Simulation summary

the reaction CH3C(CH)NCCHN* → CH3C(CH)NC* + HCN* on Co/Si-terminated CoSi(100) / optB88-vdW//rev-vdW-DF2 (remark: the same calculation in rev-vdW-DF2 missed its lab check) / energy barrier for the surface reaction from the adsorbed initial state 1.20 eV
threefold-coordinated Si defect (bonded to three Si) to which H is added, near the interface of Al₂O₃ on (001)-oriented Si, in the silicon layer, 0.6 Å away from interface 2 with Al₂O₃, bottom (001) face / HISS (remark: one site in one model; shallow levels aren't counted; a lower structure may be missing) / defect charge stable across the Si bandgap 0.00 e
amorphous 4:2:3 indium-gallium-zinc oxide, O atom (bonded to 3 In; 3.57 Å from the defect) at an O vacancy holding one H (charge -1; as H on metal; the missing O was bonded to 3 In and 1 Zn; nearest metals In at 1.9 Å, In at 2.2 Å, In at 2.2 Å, In at 2.4 Å and Zn at 2.9 Å) / r2SCAN (remark: such values missed their lab check; a learned potential made the glass; it may ionize in a larger cell; metals trap two of the electrons, and in HSE06 such forms are almost never as stable as charge +1) / ¹⁷O quadrupolar coupling constant C_Q 3.35 MHz / electric field gradient asymmetry parameter 0.88
gaseous bis(1-dimethylamino-2-methyl-2-propoxo)tin (Sn(dmamp)2), Sn atom (bonded to 2 O and 2 N), free gas-phase molecule / r2SCAN on r2SCAN+rVV10 geometries / ground-state q_Bader(Sn) 1.25 e / final-state Bader charge of Sn, including the core-hole charge 1.68 e
(100) surface of Si₀.₅Ge₀.₅ in the 2×1 reconstruction with one H at each end of every dimer, etch step (*Ge)(*Si)Si(OH)2 + H2O(g) → (*Si)Si(OH)3 + *GeH (H2O breaking the Si-Ge back bond; once the site has reacted with 1 H2O), at the Si that starts bonded to O at 1.64, O at 1.65, Si at 2.36 and Ge at 2.40 Å, whose 2.40 Å bond breaks, 1.22 nm² cell / RPBE//r2SCAN+rVV10 (remark: not checked against measurements; one random arrangement of the alloy) / adsorption energy E_ads before reaction (negative = exothermic) -0.20 eV / product energy relative to the separated reactants -0.06 eV
orthorhombic AlPtY in Pnma, no. 62, r2SCAN-optimized geometry with lattice parameters b < a < c / HSE06 / specific Sharvin conductance, (001) plane 0.297 ×10¹⁵ S/m² / specific Sharvin conductance, (100) plane 0.379 ×10¹⁵ S/m² / specific Sharvin conductance, (010) plane 0.399 ×10¹⁵ S/m² / specific Sharvin conductance, (110) plane 0.414 ×10¹⁵ S/m² / specific Sharvin conductance, (101) plane 0.378 ×10¹⁵ S/m² / specific Sharvin conductance, (011) plane 0.387 ×10¹⁵ S/m²
CH₂C(O)CHNCH + O → CH₂C(O)CHNC + OH reaction with all species adsorbed on Cu(111) / r2SCAN+rVV10//rev-vdW-DF2 (remark: not checked against measurements) / reaction energy relative to isolated adsorbed species, without coadsorbate interactions -0.55 eV
an extra Cu atom in hydrogenated amorphous silicon nitride (SiN:H) with 20% H, charge +1, mean over cells / DD-PBE0 on r2SCAN geometries (remark: not checked against measurements; the glass is a bond-switching model; the guest binds to a flaw of the glass in some cells) / migration energy barrier to a distance of 10 Å, referenced to the lowest site 1.36 eV
RuO₄ on a free-standing MoS₂ monolayer, intact molecule, surface coverage 0.72 nm^-2 / RPBE-D3//r2SCAN+rVV10 (remark: not checked against measurements) / energy of adsorption, negative when adsorption is favorable -0.44 eV
P substituting for W at the coincidence interface of tetragonal WSi2(110) with Si-terminated 3C-SiC(111), Γ = 1/0.71 atoms/nm², 4:9 interface supercell, twisted by 0.2°, SiC lattice strained -1.7% and -2.5% / r2SCAN (remark: not checked against measurements; an idealized interface, with no sites tried inside the SiC) / E_FS^seg, bulk WSi₂ substitutional site to WSi₂ fracture surface (negative if bound) -4.83 eV
hydroxylated m-ZrO₂(-111) surface (4.5 bridging OH/nm²), reaction OH* + BuSH → SBu* + H2O (BuSH = butanethiol), lateral cell area: 1.33 nm² / optB88-vdW//r2SCAN+rVV10 (remark: not checked against measurements) / E(adsorbed products) − E(separated reactants) -1.24 eV / energy of the separated products relative to the separated reactants -0.18 eV / desorption energy E_des of the gas-phase product 1.06 eV
an O vacancy with added 2 H near the interface of amorphous HfO2 on amorphous InGa3Zn2O8, 6.3 Å into the amorphous InGa3Zn2O8 from interface 1 / HISS (remark: one site in one model; shallow levels aren't counted; the passivant doesn't stay bonded at the defect; a nearby site is lower; a lower state of another sort isn't counted; the defect moves or rebonds away from this site; includes a wider rearrangement of the stack) / q(E_F = E_VBM), a-InGa₃Zn₂O₈ 4 e / defect charge state with the Fermi level at the conduction band edge of amorphous InGa₃Zn₂O₈ 2 e
surface reaction cyclo[C(CH₂CH₃)(SiH₃)CHCHCHCH](ads) → cyclo[C(CH₂CH₃)(SiH₂)CHCHCHCH](ads) + H(ads) on IrSi(011) (Si termination, b < a < c setting) / r2SCAN+rVV10//rev-vdW-DF2 (remark: not checked against measurements) / reaction energy relative to isolated adsorbed species, without coadsorbate interactions -1.77 eV
amorphous Al2O3 with 7.2 OH per nm², reaction O-H* + Hf(NMe2)4 → O-Hf(NMe2)3* + HNMe2 (Hf(NMe2)4 = tetrakis(dimethylamido)hafnium) at a full inhibitor layer of aniline (bound by aniline + OH* → C6H6N* + H2O; 4.5 per nm²), less one molecule per cell,, 1.11 nm² cell, gas at 10 Pa / transition-state theory on optB88-vdW//r2SCAN+rVV10 (remark: not checked against measurements; from a constrained structure, not a true saddle; one patch of a glass that a learned potential made; the slab has a lower form; with estimated vibrations) / log k (base 10, k in s⁻¹) for the surface reaction from the adsorbed state at 250 °C -35.9
AlMe2Cl adsorbed on α-cristobalite SiO2(101) with 4.9 F per nm², intact molecule, surface coverage 0.61 nm^-2 / r2SCAN+rVV10 / deformation energy of the surface 0.08 eV / distortion energy of the adsorbate, E_dist,ads 0.08 eV / interaction energy of the deformed adsorbate and surface -0.80 eV / adsorption energy contribution from nonlocal vdW correlation -0.27 eV
the reaction C2H2* → 2 CH* on Rh(111) precovered with 4.0 C per nm², 1.01 nm² cell / harmonic transition-state theory on r2SCAN+rVV10//rev-vdW-DF2 (remark: the same calculation in rev-vdW-DF2 missed its lab check on clean surfaces' barriers; the barrier may be far too high, as the top wasn't joined to the reactant; no saddle, as the path falls straight to the products; the slab's lower magnetic state isn't used) / log₁₀ of the forward rate constant k_f (s⁻¹) at 200 °C 5.4 / log₁₀ of the forward rate constant k_f (s⁻¹) at 300 °C 6.7 / log₁₀ of the forward rate constant k_f (s⁻¹) at 400 °C 7.6 / log10(k_rev/s⁻¹) at 300 °C, per site at unit coverages 4.3
α-gallium nitride, Ge_{N}, total magnetic moment 1 μB for q = +4 and 2 μB for q = +3, metastable configuration at q = +4 / r2SCAN (remark: it has rearranged away from the named sites; one charge is never the lowest (negative U); the same atoms are lower as another defect; the spin is unsure; a lower electronic state was found; one vibration describes it poorly; one charge would lose its carrier to a band; such barriers missed their lab check, and real ones can be far lower) / classical barrier to hole trapping by the defect in charge state +3, from configuration-coordinate curves 0.54 eV
non-polar orthorhombic (Pbcn) HfO2 with Zr on 25% of the cation sites, with the dopants filling adjacent cation planes in turn, normal to the polar phase's b axis, Hf₂₄Zr₈O₆₄ supercell, cell shape and volume relaxed to zero stress / r2SCAN (remark: not checked against measurements) / energy relative to the polar o-phase (Pca2_1) 33.3 meV per formula unit
CH₂NH₂(ads) → CH₂(ads) + NH₂(ads) on mixed-terminated (Ni/Si) NiSi(111) / r2SCAN+rVV10//rev-vdW-DF2 (remark: the same calculation in rev-vdW-DF2 missed its lab check) / energy barrier for the surface reaction from the adsorbed initial state 1.14 eV
GaAs:Si (F-43m, [Si] = 1.4×10²¹ cm⁻³, 6.25% of the Ga sublattice), periodically repeated neutral dopants, lattice constants fixed at the undoped r2SCAN values, no SOC / r2SCAN (remark: not checked against measurements) / theoretical undoped host band gap 0.925 eV
bare C54-TiSi2(001), surface Si atom (bonded to 2 Si and 3 Ti, and to C of the adsorbate; 0.1 Å above the adsorbate-free surface's top heavy atom) beside intact adsorbed CO, coverage 0.64 per nm² / RPBE ΔSCF on r2SCAN+rVV10 geometries (remark: its lab check passed, but had no case like this; the thin slab distorts; the surface is metastable, as it has a lower form) / silicon 2p3/2 electron binding energy below the Fermi level after calibration against a single experimental peak 99.36 eV / silicon 2p3/2 core-electron binding energy shift (ΔCEBE) from the same level in the substrate 0.28 eV
gas-phase reaction MoH2(EtCp)2 → MoH2(EtCp) + EtCp / a collision-limit estimate on r2SCAN-D4//PBE0-D3(BJ) with Lindemann falloff (remark: not checked against measurements; a ground state's spin is unsure; the products need a change of spin) / upper bound on the rate constant as log10(k/s⁻¹), 300 °C, 100 Pa N₂ -18.6
a-InGaZnO₄ at a low density of 5.53 g/cm³, H atom (of a hydroxyl; nearest O at 0.974 and 2.29 Å; its O has Ga at 1.92 Å (which has 4 O), Zn at 1.96 Å (4 O), Zn at 2.39 Å (5 O)) at interstitial H (charge +1; as a hydroxyl; nearest metals Zn at 2.3 Å, Ga at 2.4 Å, Zn at 2.8 Å, Zn at 2.9 Å and Zn at 3.1 Å) / HSE06 on r2SCAN geometries (remark: such values missed their lab check, which had only other elements; a learned potential made the glass) / ²H quadrupolar coupling constant (C_Q) 0.275 MHz / electric field gradient asymmetry parameter 0.07
ligand-exchange pathway from VOCl₃ + AlH₃ to VH(O)Cl₂ + AlH₂Cl in the gas phase / PW6B95-D3(BJ)//ωB97X-D3(BJ) (remark: not checked against measurements) / ΔH of reaction at 298 K -29.5 kJ mol⁻¹
isolated slab with 6 metal-atom layers built from bulk P21/c HfO₂ in the (100) orientation, H₂O coverage of 2 per 27 Å² on each side / HSE06 on r2SCAN+rVV10 geometries (remark: this method missed its lab check; sensitive to the arrangement of H; the k-mesh can miss a band edge) / IE from the bulk valence band edge (two-face mean) 7.94 eV
4H-SiC(11-20) that is otherwise covered with H, reaction SiHCl3(g) → SiCl3* + H* (dissociative adsorption; SiCl3 goes to the Si atom and H to the C atom) at two bonded surface atoms (bare Si and bare C), 1.07 nm² slab cell / r2SCAN+rVV10 (remark: not checked against measurements) / E_ads before reaction (negative = bound) -0.51 eV / reaction energy from separated reactants to product -2.94 eV
polar orthorhombic (Pca21) ZrO2 with La on 6.25% of the cation sites and Nb on 6.25% of the cation sites, (001) film at -2% biaxial strain, one quasi-random Zr28La2Nb2O64 cell, single domain, axis 1 the long one and 3 along the polarization as counted from fluorite / LDA (remark: not checked against measurements) / elastic tensor component C44 79 GPa / elastic tensor component C55 90 GPa / elastic tensor component C66 135 GPa
YRh3Si2 in Imma, r2SCAN structure, axes c < a < b / HSE06 / specific Sharvin conductance, (111) plane 0.176 ×10¹⁵ S/m²
clean TiN(100) surface, surface Ti atom (bonded to H and 5 N; 0.1 Å above the adsorbate-free surface's top heavy atom) beside reacted tBuCOOH (split into C5H9O2 (on Ti) and H (on Ti)), 0.86 nm⁻² coverage / r2SCAN+rVV10 (remark: other products may be lower) / interatomic distance between bonded Ti and H atoms 1.76 angstrom / shortest Ti–N bond length 2.11 angstrom / longest Ti–N bond 2.22 angstrom
gas-phase protolysis Ir(acac)(CO)2 + CH3OH → Ir(CH3O)(CO)2 + Hacac, Hacac: acetylacetone (enol), acac: acetylacetonate / ωB97X-D3(BJ) / singlet TS entropy relative to isolated reactants (T = 298 K, p = 1 bar) -156.7 J/(mol K) / vibrational zero-point component of Δ‡H on the singlet PES referenced to the separated reactants 2.0 kJ mol⁻¹
third transition state in the aqueous cleavage of the Si-O bond of Si(OSiH3)2(CH3)-OSiH3 (a cluster model of a low-k organosilicate) by water, 3 further explicit waters, in pure water, associative path; at this point: Si-O breaks and 3 H transfers / B3LYP-D4/C-PCM / d(Si–O) for the bond to the leaving group 1.842 angstrom / magnitude of the unstable-mode frequency 593 cm⁻¹
surface-fluorinated bixbyite Y₂O₃(111) (F coverage: 3.1 atoms/nm²), reaction Y* + F* + Al(CH3)3(g) → Y(CH3)* + AlF(CH3)2(g) at a top Y atom (originally bonded to 3 O and 3 F), lateral cell area of 1.94 nm² / rev-vdW-DF2//r2SCAN+rVV10 (remark: not checked against measurements) / reaction energy of the ligand's uptake 0.88 eV